First-principles data

compound; symmetry; case; method; calculated band gap [eV]; expt.
SnAlPtRhHf2Li2; No. 160; -; HSE; 1.74; -
K8SrCaW4ReO20(AsO4); P1; no spin; HSE; 4.01; -
Mg10MnBi6Te2; P3m1; -; HSE; 0.75; -
InGeSb; No. 144; -; r2SCAN+rVV10; 0.00; -
NbRhBa2O6; No. 225; -; DD-r2SCANH with spin-orbit coupling; 2.85; -
Lu3O4; No. 15; -; r²SCAN; 1.69; -
aluminum trifluoride; No. 182; -; HSE; 10.51; AlF3 (R-3c): band gap = 11.0 eV (approximate value)
YLaSiS5; No. 19; -; r2SCAN+rVV10; 2.39; -
CaReSiO5; C2/c; -; HSE; 2.71; -
monocalcium aluminate-II; -; -; DD-r2SCANH; 8.32; -
RuScPb2O6; No. 12; -; r²SCAN; 0.42; -
Ti6N; R-3; -; r²SCAN; 0.00; -
Be4ZnTe5; No. 5; -; r2SCAN+rVV10; 2.33; -
Ir2Y2Ba3O12; No. 224; -; HSE; 1.45; -
Ti2FeRu5B2; P4/mbm; -; r²SCAN; 0.00; -
WNbCN; No. 25; -; r²SCAN; 0.00; -